Within optB88-vdW//r2SCAN+rVV10, the reaction MoOCl4 → MoOCl3* + Cl* on amorphous HfO2 with 6.7 OH per nm² (1.19 nm² cell) (remark: r2SCAN+rVV10 missed its lab check on barriers; a lower path may exist; a proton moves first, over the path's highest saddle; one patch of a glass that a learned potential made) is found to have a transition-state energy of a proton's move on adsorption (relative to the separated reactants) of -0.47 eV.